DFT results

wurtzite CoO(0001) with 5.7 bridging OH per nm² (a model of cobalt's native oxide), reaction SiMe2(NMe2)2 → SiMe2(NMe2)* + NMe2* (SiMe2(NMe2)2 = bis(dimethylamino)dimethylsilane), 1.40 nm² cell by r2SCAN+rVV10 (remark: this method missed its lab check on barriers; includes a rearrangement of the surface) -> activation energy from the adsorbed state 0.86 eV